Computed values

Formula & Symmetry & measured & Functional & Result \\
\hline
Tl$_3$PbZrTe$_4$I & P2$_1$/c & - & r2SCAN+rVV10 & calculated density 7.42 g/cm³; E$_{hull}$ (compound itself excluded from the hull) 12 meV/atom; cohesive energy 3.43 eV atom⁻¹ \\
Tb$_2$GeSiH$_2$ & Amm2 & - & GGA-PBEsol & calculated density 7.89 g/cm³; density of states at the Fermi energy 0.15 per eV per atom \\
NiPd$_4$In$_5$ & P4/mmm & - & r²SCAN & calculated density 10.36 g/cm³; E$_{hull}$ (compound itself excluded from the hull) 35 meV/atom; cohesive energy 3.78 eV atom⁻¹; density of states at the Fermi energy 0.33 per eV per atom \\
Mo2BC & Cmcm & density 8.74 g/cm³ (from unit cell) & r²SCAN & calculated density 8.63 g/cm³; E$_{hull}$ (compound itself excluded from the hull) 63 meV/atom; cohesive energy 6.55 eV atom⁻¹; density of states at the Fermi energy 0.36 per eV per atom \\
Sc$_3$Ni$_2$AuSnSb$_2$ & P3m1 & - & r²SCAN & calculated density 7.48 g/cm³; E$_{hull}$ (compound itself excluded from the hull) 36 meV/atom; cohesive energy 4.57 eV atom⁻¹ \\
FeRuP$_8$ & P$\bar{1}$ & - & r²SCAN & calculated density 4.35 g/cm³; E$_{hull}$ (compound itself excluded from the hull) 205 meV/atom; cohesive energy 4.04 eV atom⁻¹ \\
corundum-type Ti2O3 & R-3c & density 4.53 g/cm³ (298 K), cohesive energy 6.641 eV per atom (heats of formation) & r²SCAN & calculated density 4.63 g/cm³; E$_{hull}$ (compound itself excluded from the hull) -21 meV/atom; cohesive energy 6.74 eV atom⁻¹; density of states at the Fermi energy 0.22 per eV per atom \\
SrZn$_2$Sb$_2$ & I4/mmm & - & r2SCAN+rVV10 & calculated density 5.93 g/cm³; E$_{hull}$ (compound itself excluded from the hull) 79 meV/atom; cohesive energy 2.69 eV atom⁻¹ \\
Ca$_2$AsF$_3$ & P222$_1$ & - & r²SCAN & calculated density 3.55 g/cm³; E$_{hull}$ (compound itself excluded from the hull) 54 meV/atom; cohesive energy 4.96 eV atom⁻¹ \\
DyMg7 & Cmcm & - & r²SCAN & calculated density 2.91 g/cm³; density of states at the Fermi energy 0.521 per eV per atom \\
MnSi$_6$C$_5$N$_2$ & I$\bar{4}$m2 & - & r²SCAN & calculated density 3.56 g/cm³; cohesive energy 6.12 eV atom⁻¹ \\
La$_6$YCd & R32 & - & r²SCAN & calculated density 6.23 g/cm³; cohesive energy 3.66 eV atom⁻¹ \\